DFT results

## Re2Fe(103) surface (I4/mmm)
r2SCAN results
adsorption energy of the undissociated N2 molecule with the r²SCAN meta-GGA: -1.16 eV

## nickel monosilicide (NiSi) (P6/mmm), interstitial He (He_i)
r2SCAN results
binding energy Eb of one inserted He atom: -0.73 eV
ΔV_rel(He_i): 1.6 Å^3
He-induced change in net cell magnetic moment (one atom added): 0.00 μ_B

## Ca5Au2Tl4 (Pbam)
r2SCAN results
average volume per atom: 26.7 Å^3/atom

## LaDyAl2O6 (Pmn21), (210) surface
r2SCAN results
E_surf: 1.58 J m-2

## FeSi22O44(PO4) (P1)
HSE06 results
computed Eg: 4.92 eV

## ScRu4P2 (P42/mnm)
r2SCAN results
average volume per atom: 14.4 Å^3/atom

## double perovskite Sr2YBiO6
r²SCAN+rVV10 results
computed Eg: 2.85 eV

## Fe7Rh2Ga (P4/mmm)
PBEsol results
heat of formation: -0.11 eV per atom